Within RPBE on rescaled r²SCAN geometries, a free-standing [100] NW (diameter 0.59 nm) of IrAl (space group Pm-3m) (wire stoichiometry Al3Ir3, 6 atoms in the 1D unit cell) (remark: this method missed its lab check on elements' work functions) is found to have a workfunction ϕ of 4.33 eV.
Methoxo(methyl)bis(methylcyclopentadienyl)hafnium adsorbed on a full inhibitor layer of bis(dimethylamino)dimethylsilane (bound by SiMe2(NMe2)2 + H* → SiC4H12N* + C2H7N; 2.1 per nm²), less one molecule per cell, on a-SiO2 (4.1 OH/nm²) (slab cell with a surface area of 1.45 nm²) was studied in transition-state theory on ωB97M-V//r²SCAN+rVV10 (remark: not checked against measurements; one patch of a glass that a learned potential made; the reference layer relaxed to a lower form; the slab has a lower form; with estimated vibrations), where its molecular desorption activation energy from the local Arrhenius slope at 250 °C equals 0.94 eV, its log10 of the first-order rate constant for molecular desorption in s⁻¹ at 150 °C equals 7.6, its log10 of the first-order rate constant for molecular desorption in s⁻¹ at 250 °C equals 9.7 and its log10 of the first-order rate constant for molecular desorption in s⁻¹ at 350 °C equals 11.2.
Within r²SCAN, an O atom (bonded to 2 In and 2 Ga; 3.08 Å from the defect) at an O vacancy (charge 0; the missing O was bonded to 2 In and 1 Ga; nearest metals Ga at 1.6 Å, In at 1.9 Å, In at 2.4 Å, Ga at 3.0 Å and Ga at 3.4 Å) in amorphous InGaO_x (In/Ga = 1/2) (remark: not checked against measurements; a learned potential made the glass; with the core hole its sign may differ) is found to have an O 1s binding energy shift in the initial-state approximation, relative to the O mean in the pristine film of 0.59 eV and an initial-state ΔBE(O 1s) vs. the same atom without the defect of 0.11 eV.
the gas-phase reaction AsH2Me → AsH2 + Me was studied in PBE0-D3(BJ), where its initial-state As-C bond length for the ligand that is lost equals 1.971 Å, its Σ(Wiberg-Mayer bond orders) to the leaving ligand equals 1.01, its compliance-based force constant of the bond that breaks equals 241 N/m, its Bader charge of the leaving ligand in the reactant equals -0.26 e and its electronic dissociation energy to unrelaxed fragments equals 310 kJ mol⁻¹.
an isolated system of one neutral molybdenum atom and one neutral tin atom (lowest-energy electronic solution found, vs. two non-interacting atoms) was studied in scalar-relativistic PBE0 (remark: not checked against measurements), where its interaction potential at an internuclear distance of 2.4 Å equals -1.018 eV.
an O vacancy with added H near the interface of Al2O3 on Si(001) (0.2 Å into the amorphous Al2O3 from interface 1, the upper (001) face of Si against Al2O3) was studied in HSE06 (remark: one site in one model; not checked against measurements), where its energy required to remove the H atom to a free neutral atom at fixed defect charge 0 equals 1.32 eV, its Eb vs. free H atom (EF = EV of Si, positive if bound) equals 2.39 eV and its E_bind (isolated H atom reference, EF = EV + Eg/2 of Si, > 0 if bound) equals 1.82 eV.
Within ωB97M-V//ωB97X-D3(BJ), the gas-phase dissociation Sn(CH2SiMe3)Cl3⁺ → Sn(CH2SiMe3)Cl2 + Cl⁺ (remark: not checked against measurements; the ion is at best metastable) is found to have a 0 K dissociation energy of 7.20 eV.
interstitial molecular N2 in amorphous gallium zinc oxide (Ga:Zn = 5:1) (site next to a void, relaxing at q = 0 to an N2 molecule with no N–metal bonds, Fermi level at the CBM, referenced to gas-phase N2) was studied in r²SCAN (remark: a learned potential made the glass; not checked against measurements; without dispersion; one site in one model), where its ΔEf (charge 0) equals 0.76 eV.
Within HSE06, a Cu substitutional on Ti (Cu_Ti) in anatase TiO2 (charge -2, spin 1/2, about C2v symmetry, nucleus: Ti with 6 O at 1.86 to 2.01 Å, 3.71 Å from the atom with the most spin, mean of 2 alike) (remark: hardly checked against measurements for such a metal) is found to have an isotropic part of the ⁴⁷Ti hyperfine tensor of -1.08 MHz and a ⁴⁷Ti anisotropic hyperfine coupling b (A∥ = a + 2b) of -0.36 MHz.
the gas-phase reaction AlH2(MeCp) → AlH2 + MeCp was studied in RPBE//PBE0-D3(BJ) (remark: not checked against measurements), where its heat of reaction, ΔH, at 298 K equals 278.5 kJ mol⁻¹.
A Ga atom (bonded to 4 O at 1.78 to 1.89 Å) in amorphous InGaO_x (In/Ga = 1/5) (pristine, quenched model 2) was studied in r²SCAN (remark: such values missed their lab check; a learned potential made the glass), where its ⁷¹Ga C_Q equals 12.8 MHz and its EFG tensor asymmetry equals 0.88.
Within r²SCAN, Zr on Ti's site in rock-salt TiC (space group Fm-3m) (remark: not checked against measurements) is found to have an elastic dipole P, with Pij = P δij (positive for expansion of the host) of 10.5 eV.
Within r²SCAN+rVV10, Pca21-phase Hf0.5Zr0.5O2 with lanthanum on 6.25% of its cation sites, 1.56% of its O sites vacant to compensate and a further 3.12% vacant without compensation (at zero stress, single quasirandom Hf15Zr15La2O61 supercell without domain walls, tensor axes: 1 long axis, 3 along P (P = 0 in fluorite)) (remark: not checked against measurements) is found to have an elastic constant C11 of 352 GPa, an elastic constant C22 of 355 GPa, an elastic constant C33 of 342 GPa, an elastic constant C23 of 118 GPa, an elastic constant C13 of 109 GPa and an elastic constant C12 of 140 GPa.
Within ωB97M-V//ωB97X-D3(BJ), the gas-phase dissociative electron attachment e⁻ + HfCl3(NEtMe) → HfCl3⁻ + NEtMe (remark: not checked against measurements) is found to have a thermodynamic threshold energy at 0 K of 2.88 eV.
A Zn atom (bonded to 4 O; to 5 O without the defect; 2.26 Å from the defect) at an O vacancy holding two H (charge +2; as one H on metal and a hydroxyl; the missing O was bonded to 2 In and 1 Zn; nearest metals In at 2.0 Å, In at 2.1 Å, Zn at 2.3 Å, In at 3.2 Å and Zn at 3.3 Å) in In-Ga-Zn oxide (amorphous, 5:1:3 metal atomic ratio) was studied in r²SCAN (remark: such values missed their lab check; a learned potential made the glass), where its ⁶⁷Zn quadrupole coupling C_Q (eQV_zz/h) equals -27.2 MHz and its EFG tensor asymmetry equals 0.66.
Within CCSD(T)//PBE0-D3(BJ), the gas-phase reaction SnMe3(SiCl3) → SnMe3 + SiCl3 is found to have an enthalpy of bond dissociation at 298 K of 295.1 kJ mol⁻¹.
A Zn atom (bonded to 4 O; 3.12 Å from the defect) at an O vacancy (charge +2; the missing O was bonded to 1 Ga and 3 Zn; nearest metals Zn at 1.9 Å, Zn at 2.4 Å, Ga at 2.8 Å, Zn at 3.0 Å and Zn at 3.1 Å) in In-Ga-Zn oxide (amorphous, 1:3:6 metal atomic ratio) was studied in r²SCAN (remark: not checked against measurements; a learned potential made the glass; without the cell's charged background, about 0.2 eV higher per unit of positive charge; with the core hole its sign may differ), where its Zn 1s binding energy shift in the initial-state approximation, relative to the Zn mean in the pristine film equals 0.56 eV and its initial-state ΔBE(Zn 1s) vs. the same atom without the defect equals 0.53 eV.
Within RPBE//r²SCAN+rVV10, the reaction Zn* + 2 F* + Hhfac(g) → Zn vacancy + ZnF(hfac)(g) + HF(g) at a top Zn atom (originally bonded to 5 F) on ZnF2(110) (1.65 nm² cell) (remark: r2SCAN+rVV10 missed its lab check on which materials etch) is found to have an overall energy of reaction per atom etched of 1.59 eV.
Within r²SCAN on r²SCAN+rVV10 geometries, a surface O atom (bonded to 2 Hf, and to C of the adsorbate; level with the adsorbate-free surface's top heavy atom) beside intact adsorbed Mo(CO)6 on clean (-111) face of HfO2 in the monoclinic phase (at a coverage of 0.76/nm²) is found to have a Bader atomic charge q(O) in the electronic ground state of -1.30 e and a Bader charge on O in the core-hole state, including the charge of the hole of -0.78 e.
Within GGA-PBEsol, the band of the symmetric Si-H stretch of SiH3 bonded to Si (one mode per cell) at the reacting site before the step Si2H5* → SiH* + SiH4(g) (at two bonded surface atoms (Si-Si2H5 and Si-H)) on otherwise hydrogen-terminated Si(110) surface (A_cell = 1.3 nm²) (remark: not checked against measurements; rough, from few k-points) is found to have an infrared intensity per cell, sum of the two in-plane polarizations of 21 km/mol.
Within harmonic transition-state theory on optB88-vdW//rev-vdW-DF2, the surface step AlH(CH3)2* + ScI3* → AlH(CH3)2I* + ScI2* on the Al/Sc-terminated (111) face of Al3Sc (remark: the same calculation in rev-vdW-DF2 missed its lab check on barriers; the saddle is only one stage's, and another may be higher; DFT didn't follow the whole path) is found to have a log10(kf/s⁻¹) at 200 °C, per site at unit coverages of 3.4, a log10(kf/s⁻¹) at 300 °C, per site at unit coverages of 5.2, a log10(kf/s⁻¹) at 400 °C, per site at unit coverages of 6.4 and a log10 of the backward rate constant in site⁻¹ s⁻¹ at 300 °C and unit coverages of 13.1.
AlBr2Cl* on γ-TiAl(110) with Al termination was studied in rev-vdW-DF2 (remark: this method missed its lab check on binding energies), where its adsorption free energy in the harmonic approximation at 200 °C and 10 Pa equals -0.76 eV, its adsorption free energy in the harmonic approximation at 300 °C and 10 Pa equals -0.50 eV and its adsorption free energy in the harmonic approximation at 400 °C and 10 Pa equals -0.24 eV.
Within r²SCAN+rVV10, RuCp2 adsorbed on AlN(0001), with NH2 on three in four of the top Al atoms and NH3 on the rest (coverage 1.00 per nm², intact) (remark: the slab has an unscreened polarization field) is found to have a d_min(H_ads···H_surf), nonbonded of 2.22 Å.
The reaction Ru(tmm)(CO)3 → C7H5O3Ru* + H* (by C-H scission; Ru(tmm)(CO)3 = tricarbonyl(trimethylenemethane)ruthenium) at a full inhibitor layer of trimethoxy(propyl)silane (bound by Si(nPr)(OMe)3 → SiC5H13O2* + CH2O* + ½ H2; 2.0 per nm²) on bare W(110) slab (1.48 nm² periodic slab, gas held at 10 Pa) was studied in transition-state theory on optB88-vdW//r²SCAN+rVV10 (remark: not checked against measurements; an unconfirmed saddle; the inhibitors move aside, over an unknown barrier; with estimated vibrations), where its activation energy for reaction out of the adsorbed state from the Arrhenius equation at 250 °C equals 1.70 eV, its log10 of the forward rate constant from the adsorbed state (s⁻¹) at 250 °C equals -6.1, its log10 of the back-reaction rate constant in s⁻¹ at 250 °C equals 4.3 and its base-10 logarithm of the reactive sticking coefficient, 250 °C equals -16.5.